First-principles data

Within HSE06, Pd4CuNiIn6 [I4/mmm] is found to have an atomic volume of 17.0 Å³ per atom. Within optB88-vdW, a tungsten-on-niobium substitution in NbV2 [Fd-3m] (1/8 substitution) is found to have a D(E) averaged from about 0.4 eV below to about 0.4 eV above EF of 1.206 states/eV per atom. Within PBEsol, Mg2Ga2Al3 [C2/m] is found to have a lowest zone-center optical phonon frequency (negative if imaginary) of 89.48 cm^-1. Tl2LiMnH6 [P-3m1] was studied in LDA, where its net magnetic moment μ equals 0.20 Bohr magnetons per atom. Within r2SCAN, a lead-on-aluminum substitution in Pd3Al [I4/mcm] (1/8 substitution) is found to have a substitutional energy of 1.75 eV. In the lab, bulk AgSbS2 (phase not stated) shows a band gap of 1.73 eV. Within WC, AgSbS2(100) surface [P4mm] (8.2 Å slab) is found to have a calculated band gap of 0.38 eV. Within LDA, CaAl2O4(010) surface [P21/m] (5.7 Å slab) is found to have an electron affinity of 1.69 eV. Within MS-B86bl, the neutral platinum self-interstitial in TiSn2PtS8 [P2/m] (24-atom supercell) is found to have a D(E) averaged from about 0.4 eV below to about 0.4 eV above EF of 0.084 states/eV per atom. Within r2SCAN+SOC, CaCr2O6 [C2/m] is found to have a max. atomic spin moment ms of 1.079 μ_B and a maximum magnitude of the site-projected orbital moment of 0.014 μ_B. Co2Pt(100) surface [C2/m] (7.7 Å slab) was studied in PBEsol, where its surface energy γ equals 2.58 J/m2. Within SOGGA, a copper-on-cadmium substitution in wurtz-stannite AgCd2GaS4 (1/8 substitution) (remark: doubtful) is found to have a total magnetic moment per cell of 0.162 μ_B and a max. atomic spin moment ms of 0.042 μ_B. Y5Sc4In4(101) surface [I4/m] (8.8 Å slab) was studied in r2SCAN, where its E_vac − EF equals 3.28 eV. The (110) surface of Ti2MoPd [Fm-3m] (6.6 Å film) was studied in PBEsol, where its surface energy γ equals 2.46 J/m2. Within PBEsol, W3CrB4(100) surface [Imm2] (7.7 Å slab) is found to have an E_vac − EF of 4.74 eV. Within LDA, C substituting for N (next to 4 Al) in ScAl3N4 [Amm2] (1 in 32) is found to have a total magnetic moment per cell of 1 μ_B and a max. atomic spin moment ms of 0.571 μ_B. Within PBEsol, Ti8Si2C3N3 [P-3m1] is found to have a formation energy per atom of -1.29 eV per atom. Within PET-OMat-S (machine-learned potential), a scandium-on-calcium substitution in Ca2YPt9 [C2/m] (1/6 substitution) is found to have a substitutional energy of -0.04 eV. KCaBrI2(010) surface [P21/m] (6.9 Å slab) was studied in PBEsol, where its surface energy γ equals 0.23 J/m2. Within r2SCAN, KSmPdO3 [C2/m] is found to have a max. atomic spin moment ms of 4.878 μ_B. Within HSE06+D3, a sheet of TiCl2 [Fmm2] (2 layers) is found to have a VBM depth below vacuum of 4.45 eV. Within PBEsol, Cd2HgSSe2 [I-4m2] (remark: without LO-TO splitting) is found to have a highest optical phonon frequency at Γ of 252 cm^-1. Ru2GeSi(001) surface [P21] (9.5 Å slab) was studied in optB88-vdW (remark: doubtful: it includes the strain energy of another functional's geometry), where its surface energy γ equals 2.28 J/m2. Within vdW-DF3-opt2, Nb2WRuO8(010) surface [Cmmm] (6.9 Å slab) (remark: doubtful: it includes the strain energy of another functional's geometry) is found to have a surface energy γ of 1.28 J/m2. Within HSE06, Ca2ScBiO6(010) surface [P21/c] (8.6 Å slab) is found to have a surface energy γ of 1.26 J/m2.